DFT results

Crystal & Space group & Theory & Magnetic moment [Bohr magnetons per atom] \\
\hline
trigonal Zr$_2$NH$_2$ & #164 & r2SCAN meta-GGA & 0.00 \\